formula & case & functional & remark & shift of the electron barrier (positive if the effective work function rises) [eV] \\
\hline
C on O's site in a stack of amorphous HfO2 between TiN(001) electrodes & 2.3 Å from the electrode's outer plane at interface 1, at a site bonded to 2 Hf + 1 Ti, 8.6×10¹³ per cm² & LAK & one site in one model; includes another atom's leaving its site; includes a wider rearrangement of the stack; another form of the defect shifts it differently; only its sign was checked against measurements & 0.46 \\
F_i in a supercell of m-ZrO2(010) between TiN(001) electrode slabs with an added 5.5 O per nm² & 2.4 Å into the electrode, measured from interface 1, 9.2×10¹³/cm² & PBEsol & one site in one model; the defect moves or rebonds away from this site; another form of the defect shifts it differently; only its sign was checked against measurements & -0.01 \\